First-principles data

- Ag3Zn7Al2 (space group P2/m): r2SCAN colour CIELAB (L*) 91, colour CIELAB (a*) 0.00, colour CIELAB (b*) 0.00, colour CIELAB (C*) 0.00
- ScAg₂In (space group P6₃/mmc, no. 194): r2SCAN colour CIELAB (L*) 77, colour CIELAB (a*) -1, colour CIELAB (b*) 2, colour CIELAB (C*) 3
- V₂Ru₃Ir (space group P2/m, no. 10): r2SCAN colour CIELAB (L*) 86, colour CIELAB (a*) -2, colour CIELAB (b*) 0.00, colour CIELAB (C*) 2
- La₃Pt₂Sn₃ (space group Cmcm, no. 63): r2SCAN colour CIELAB (L*) 75, colour CIELAB (a*) 0.00, colour CIELAB (b*) 3, colour CIELAB (C*) 3
- Ca₄MgAl₂ (space group R-3m, no. 166): r2SCAN colour CIELAB (L*) 74, colour CIELAB (a*) -2, colour CIELAB (b*) -9, colour CIELAB (C*) 9
- Ca₂Pd₄GeSb₃ (space group P-4m2, no. 115): r2SCAN colour CIELAB (L*) 79, colour CIELAB (a*) -1, colour CIELAB (b*) 33, colour CIELAB (C*) 33
- ZrNb₂W (space group P4/mmm, no. 123): r2SCAN colour CIELAB (L*) 81, colour CIELAB (a*) 3, colour CIELAB (b*) 2, colour CIELAB (C*) 3
- Ti₂Rh₉Sn (space group P4/mmm, no. 123): r2SCAN colour CIELAB (L*) 84, colour CIELAB (a*) 1, colour CIELAB (b*) -1, colour CIELAB (C*) 2
- YMg₂Zn₉ (space group R-3m, no. 166): r2SCAN colour CIELAB (L*) 86, colour CIELAB (a*) -2, colour CIELAB (b*) -1, colour CIELAB (C*) 2
- BiSc₂WO₈ (space group Cmmm, no. 65): r2SCAN colour CIELAB (L*) 51, colour CIELAB (a*) -7, colour CIELAB (b*) 0.00, colour CIELAB (C*) 7
- Y3Rh3In2Sn (space group Amm2): r2SCAN colour CIELAB (L*) 74, colour CIELAB (a*) -3, colour CIELAB (b*) -5, colour CIELAB (C*) 6
- In₃Ga₈Sn (space group R3m, no. 160): r2SCAN colour CIELAB (L*) 97, colour CIELAB (a*) 0.00, colour CIELAB (b*) 0.00, colour CIELAB (C*) 0.00
- La₃Cu₃Ga₈ (space group Immm, no. 71): r2SCAN colour CIELAB (L*) 82, colour CIELAB (a*) 0.00, colour CIELAB (b*) 0.00, colour CIELAB (C*) 1
- ScTi₂SnN (space group P4/mmm, no. 123): r2SCAN colour CIELAB (L*) 75, colour CIELAB (a*) 1, colour CIELAB (b*) 6, colour CIELAB (C*) 6
- Zr₆SiBi₂ (space group P-62m, no. 189): r2SCAN colour CIELAB (L*) 78, colour CIELAB (a*) 3, colour CIELAB (b*) 19, colour CIELAB (C*) 20
- Sc10PdAg3 (space group P63/mmc): r2SCAN colour CIELAB (L*) 79, colour CIELAB (a*) -2, colour CIELAB (b*) 6, colour CIELAB (C*) 6
- Y2Rh4GaGe3 (space group P-4m2): r2SCAN colour CIELAB (L*) 76, colour CIELAB (a*) 0.00, colour CIELAB (b*) 3, colour CIELAB (C*) 3
- AgAuIn₂O₄ (space group P-6m2, no. 187): r2SCAN colour CIELAB (L*) 51, colour CIELAB (a*) 1, colour CIELAB (b*) -5, colour CIELAB (C*) 5
- Hf2RhIr (space group Pmmn): r2SCAN colour CIELAB (L*) 73, colour CIELAB (a*) 3, colour CIELAB (b*) 5, colour CIELAB (C*) 6
- Y3Pt9GaB2 (space group P-3m1): r2SCAN colour CIELAB (L*) 80, colour CIELAB (a*) -2, colour CIELAB (b*) 6, colour CIELAB (C*) 7
- Y₅BiSe₄ (space group C2/m, no. 12): r²SCAN+rVV10 colour CIELAB (L*) 53, colour CIELAB (a*) 12, colour CIELAB (b*) -3, colour CIELAB (C*) 12
- Ag2ZnGa6 (space group C2/m): r2SCAN colour CIELAB (L*) 92, colour CIELAB (a*) 1, colour CIELAB (b*) -1, colour CIELAB (C*) 1
- Sc₆Ru₅Pt (space group Immm, no. 71): r2SCAN colour CIELAB (L*) 72, colour CIELAB (a*) -2, colour CIELAB (b*) 5, colour CIELAB (C*) 5
- ScRhIrSn (space group I-4m2): r2SCAN colour CIELAB (L*) 74, colour CIELAB (a*) 4, colour CIELAB (b*) 2, colour CIELAB (C*) 4
- BaRh₂In₂ (space group I4/mmm, no. 139): r2SCAN colour CIELAB (L*) 78, colour CIELAB (a*) -3, colour CIELAB (b*) 0.00, colour CIELAB (C*) 3
- Y₃Cu₈Zn₃ (space group Immm, no. 71): r2SCAN colour CIELAB (L*) 84, colour CIELAB (a*) 1, colour CIELAB (b*) 7, colour CIELAB (C*) 7
- TaAlGe (space group C2/c, no. 15): r2SCAN colour CIELAB (L*) 75, colour CIELAB (a*) -1, colour CIELAB (b*) 4, colour CIELAB (C*) 4
- TaPdPt (space group Ama2, no. 40): r2SCAN colour CIELAB (L*) 75, colour CIELAB (a*) -2, colour CIELAB (b*) -3, colour CIELAB (C*) 3
- Pd₈Zn₃As₂ (space group Cmmm, no. 65): r2SCAN colour CIELAB (L*) 79, colour CIELAB (a*) 2, colour CIELAB (b*) 3, colour CIELAB (C*) 4
- Zr3BN (space group Cmcm): r2SCAN colour CIELAB (L*) 75, colour CIELAB (a*) -2, colour CIELAB (b*) 0.00, colour CIELAB (C*) 2
- MgCu4Ge (space group F-43m): r2SCAN colour CIELAB (L*) 85, colour CIELAB (a*) 4, colour CIELAB (b*) 3, colour CIELAB (C*) 5
- TiSnS₂ (space group P3m1, no. 156): r²SCAN+rVV10 colour CIELAB (L*) 76, colour CIELAB (a*) 0.00, colour CIELAB (b*) 9, colour CIELAB (C*) 9